Simulation summary

Co2 Fe1 Si1 (Fm-3m) (300 K) was studied in r2SCAN meta-GGA, where its median phonon MFP for thermal transport equals 29 nm, its median velocity of the phonons responsible for heat conduction equals 3.2 km/s and its median phonon lifetime (heat-carrying modes) equals 10 ps.
Ba1 Bi1 Cl1 O2 (Cmcm) (300 K) was studied in r2SCAN meta-GGA, where its median phonon MFP for thermal transport equals 21 nm, its median velocity of the phonons responsible for heat conduction equals 1.7 km/s and its median phonon lifetime (heat-carrying modes) equals 13 ps.